Calculated properties

When GaPSe4 in P-42c is calculated with optB88-vdW, the lowest optical phonon frequency at Γ (imaginary shown as negative) is 41.81 cm^-1.
We ran PET-OMat-S (machine-learned potential) on LaNiBi in F-43m (+2.4% shear strain between [001] and [110]) and found that its lowest optical phonon frequency at Γ (imaginary shown as negative) is 108.7 cm^-1.
We ran rev-vdW-DF2 on 2H-WSe2 in P63/mmc (+6.75% shear strain between [1-100] and [11-20]) and found that its lowest optical phonon frequency at Γ (imaginary shown as negative) is 17.01 cm^-1.
When HfSSe in P21/m is calculated with r²SCAN+rVV10, the lowest optical phonon frequency at Γ (imaginary shown as negative) is 59.19 cm^-1.
When RbHgAlF6 in P312 (in the RbHgGaF6 lattice) is calculated with SevenNet-0 (machine-learned potential), the lowest optical phonon frequency at Γ (imaginary shown as negative) is 55.59 cm^-1.
We ran PBEsol on CGe2Si5 in P3m1 (+1.5% shear, axes [11-20] and [1-100]) and found that its lowest optical phonon frequency at Γ (imaginary shown as negative) is 68.39 cm^-1.
When WPt5 in P-62m (at 6 GPa) is calculated with CHGNet 0.3.0 (machine-learned potential), the lowest optical phonon frequency at Γ (imaginary shown as negative) is 62.17 cm^-1.
When As4S3O in P1 (-3% (001) biaxial strain) is calculated with r²SCAN+D3(BJ), the lowest optical phonon frequency at Γ (imaginary shown as negative) is 45.16 cm^-1.
We ran SevenNet-l3i5+D3(BJ) (machine-learned potential) on Ba4PBiO in I4mm and found that its lowest optical phonon frequency at Γ (imaginary shown as negative) is -26.78 cm^-1.
When Rb2CaCl2I2 in I4/mmm is calculated with LDA, the lowest optical phonon frequency at Γ (imaginary shown as negative) is 33.95 cm^-1.
We ran PBEsol on NaLaVO4 in P4/nmm (remark: not the ground state) and found that its lowest optical phonon frequency at Γ (imaginary shown as negative) is 69.87 cm^-1.
When Al5PBi2Sb2 in R3m (biaxially strained by +1.6% in the (0001) plane, cell otherwise fixed) is calculated with PET-OMat-S (machine-learned potential), the lowest optical phonon frequency at Γ (imaginary shown as negative) is 29.91 cm^-1.